Simulation summary

| formula | symmetry | case | method | result |
|---|---|---|---|---|
| Dy2O2(SO4) | C2/c, No. 15 | (100)-oriented surface | r2SCAN | molecular H2 adsorption energy (DFT, r2SCAN) -0.18 eV |
| Gd12Ta3SbO28 | C2/m, No. 12 | - | HSE06 | calculated band gap 5.10 eV |